compound & symmetry & case & theory & remark & result \\
\hline
trigonal Ga$_{2}$In$_{2}$As$_{3}$P & P3m1 & - & GFN1-xTB (tight binding) & - & volume 25 Å³ per atom \\
tetragonal Hf$_{2}$ZrSr$_{3}$O$_{9}$ & P4/mmm & +1.5% biaxial strain in the (001) plane & PET-MAD-S 1.6 (machine-learned potential) & - & volume 14 Å³ per atom \\
FeSe & - & 2D form, +2% uniaxial strain along a shortest lattice vector, other dimensions held & DFT-PBE & doubtful & mean distance to the nearest neighbour 2.308 Å; height between the outermost atoms 2.752 Å; shortest distance from Se to its first shell of neighbours 2.308 Å; longest distance from Se to its first shell of neighbours 2.319 Å \\
LaCeTe$_{6}$ & - & 2D form, +1% biaxial strain in its plane & DFT-HSE06 & doubtful: this k-mesh is coarse for a metal & work function 5.0 eV \\
rhombohedral BiRh$_{2}$Zr$_{2}$Sb & R3m & +0.5% uniaxial strain along [0001] & DFT-PBE & - & mean transverse strain -0.152 % \\
orthorhombic Sn$_{2}$SiGeTe$_{8}$ & Pmmm & - & MACE-MPA-0 (machine-learned potential) & doubtful: it relaxed to a cell whose proportions differ from the given one's by over 8% & formation energy 0.1 eV per atom \\
orthorhombic Sn$_{3}$HfO$_{8}$ & Pmmm & - & DFT-PBEsol & - & calculated smallest direct gap 1.030 eV \\
orthorhombic Ni$_{5}$PtSi$_{3}$ & Amm2 & +2.4% biaxial strain in the (001) plane & DFT-PBE & - & calculated band gap 0.0 eV \\
tetragonal ordered Hf$_{0.25}$Zr$_{0.75}$O$_{2}$ & P4/mmm & at 7.5 GPa & SevenNet-0 (machine-learned potential) & - & volume 11 Å³ per atom \\
CrPS$_{4}$ & - & 2D form & DFT-PBEsol & - & electron affinity 5.0 eV \\
hexagonal B$_{2}$NP & P$\bar{6}$m2 & - & LAK & - & calculated band gap 0.0 eV \\
trigonal GaAl$_{2}$P$_{2}$As & P3m1 & - & GFN1-xTB (tight binding) & - & volume 22 Å³ per atom \\